Computed values

CoRh5Pt6 [Immm]
functional: r²SCAN with spin–orbit coupling
orbital magnetic moment of cobalt with spins along c: 0.066 Bohr magnetons

BaMgAu2Al [I-4m2]
functional: r2SCAN
principal component of the electric field gradient at the gold site: 18.0 ×10²¹ V/m²
EFG asymmetry parameter η at the Au site: 0.31
Au NQCC (absolute value): 238 MHz
highest zero-field quadrupole resonance frequency of the Au nuclei: 121 MHz

C10H11N3O [Cc]
functional: r²SCAN+rVV10 shifted to the HSE06 gap
Abbe's number: 10

Fe2Ni8Ge [C2/m]
functional: r²SCAN with spin–orbit coupling
magnetocrystalline anisotropy constant: 0.11 MJ/m³
magnetic anisotropy ΔE: 0.0083 meV per magnetic atom
magnetic anisotropy field HK: 0.28 T
dimensionless magnetic hardness (κ): 0.37
upper limit of the energy product: 161 kJ/m³

Ti(AsO4)F [C2/c]
functional: r2SCAN
rms vibrational amplitude of O in the a direction at 298 K: 0.101 angstrom
r.m.s. amplitude of vibration of oxygen parallel to the b axis at 298 K: 0.095 angstrom
u_rms of O along c at 298 K: 0.099 angstrom
rms vibrational amplitude of F in the a direction at 298 K: 0.115 angstrom
r.m.s. amplitude of vibration of fluorine parallel to the b axis at 298 K: 0.109 angstrom
u_rms of F along c at 298 K: 0.115 angstrom

Be(0001)/LaInO3(010) interface
functional: r²SCAN+rVV10 with HSE06 band edges
remark: the interface didn't stay intact
electron injection barrier: 1.32 eV

rhombohedral BiAlO3(11-20) on monoclinic Cu2GeSe3(010)
functional: r²SCAN+rVV10 with HSE06 band edges
remark: this method missed its lab check
electron barrier from the substrate into the film: 0.15 eV

Th2IrI2 [C2/m], Mössbauer hyperfine parameters of 193Ir
functional: r²SCAN+rVV10
quadrupolar splitting for Ir: 3.45 mm/s
principal component of the electric field gradient at the iridium site: 19.6 ×10²¹ V/m²
EFG asymmetry parameter η at the Ir site: 0.95